Calculated properties

[r²SCAN] germanium, interstitial carbon atom, experimental lattice constants, q = 0 (remark: the ground state's spin is unsure): partial charge q from Bader analysis of one Ge atom 3.7 Å away from the defect center, the higher in signed value of 2 types there = 0.04 e, Ge Bader charge (mean of 2 atoms, 3.9 Å from defect centre) = -0.02 e, Ge Bader charge (one atom, 4.0 Å from the defect center) = 0.00 e, Ge Bader charge (one atom, 4.1 Å from the defect center) = 0.01 e